Computed values

Rb2Co2O5 [R32, No. 155] by r2SCAN meta-GGA → theoretical density 3.39 g/cm3, cohesion energy 4.13 eV per atom
RbZnP3O9 [R3, No. 146] by DD-r2SCANH with spin-orbit coupling → bandgap difference (lowest direct − fundamental, DD-r2SCANH) 0.27 eV
Pb2AlBr7 [P1, No. 1] by r2SCAN+rVV10 → volume per atom 35.6 A^3/atom
LiCoSeCl [I212121, No. 24] by r2SCAN meta-GGA → theoretical density 3.43 g/cm3, cohesion energy 3.52 eV per atom